When one impact of a neutral 15 eV Ar atom on bare monoclinic HfO2(-111) (incident along the normal, aimed at a point 0.1 Å from the highest atom, which is O, on a line that passes 0.10 Å from O at the top and 1.82 Å from Hf 0.9 Å below the top, slab at 0 K) is calculated with r2SCAN molecular dynamics (remark: one trajectory, not a mean), the greatest depth of the Ar (below the host's highest atom, negative above it) is -0.97 Å, the closest approach of the projectile to any Hf atom is 2.73 Å, the closest approach of the projectile to any O atom is 1.74 Å, the greatest recoil energy of any of the slab's O atoms is 3.62 eV and the greatest recoil energy of any of the slab's Hf atoms is 3.13 eV.

When one impact of a neutral 25 eV Ar atom on F/Si(100)-(2×1) (two F per dimer, one on each atom) (incident along the normal, aimed at a point 0.1 Å from the highest Si atom, on a line that passes 0.59 Å from F 1.5 Å above the top and 0.10 Å from Si at the top, slab at 0 K) is calculated with r2SCAN molecular dynamics (remark: one trajectory, not a mean), the greatest depth of the Ar (below the host's highest atom, negative above it) is -0.92 Å, the closest approach of the projectile to any F atom is 1.59 Å, the closest approach of the projectile to any Si atom is 2.21 Å, the greatest recoil energy of any of the slab's Si atoms is 6.97 eV and the greatest recoil energy of any of the slab's F atoms is 14.49 eV.

When one impact of a neutral 5 eV Ar atom on (0001) face of graphite (target at 0 K, bombarded at 45° to the normal, line of incidence 1.42 and 0.43 Å from two C atoms in the top surface plane) is calculated with r2SCAN molecular dynamics (remark: one trajectory, not a mean), the greatest depth of the Ar (below the host's highest atom, negative above it) is -2.01 Å and the closest approach of the projectile to any C atom is 2.33 Å.

We ran r2SCAN molecular dynamics on one impact of a neutral 25 eV Ar atom on Si0.5Ge0.5(100)-(2×1), with one Cl on each dimer atom (incident along the normal, on a line that passes 0.53 Å from Cl 2.0 Å above the top and 1.22 Å from Ge at the top, slab at 0 K) (remark: one trajectory, not a mean) and found that its greatest depth of the Ar (below the host's highest atom, negative above it) is -2.91 Å, its closest approach of the projectile to any Cl atom is 1.61 Å, its greatest recoil energy of any of the slab's Si atoms is 3.48 eV, its greatest recoil energy of any of the slab's Ge atoms is 14.75 eV and its greatest recoil energy of any of the slab's Cl atoms is 8.53 eV.

When one impact of a neutral 75 eV Ar atom on pristine Cu(111) (incidence: normal, aim offset: 0.1 Å from the highest Cu, impact parameters: 0.10 Å (Cu, top) and 1.36 Å (Cu, 2.1 Å below top), slab: 0 K) is calculated with r2SCAN molecular dynamics (remark: the pseudopotentials make the closest collision's repulsion too high; one trajectory, not a mean), the greatest depth of the Ar (below the host's highest atom, negative above it) is -0.95 Å, the closest approach of the projectile to any Cu atom is 1.14 Å and the greatest recoil energy of any of the slab's Cu atoms is 62.51 eV.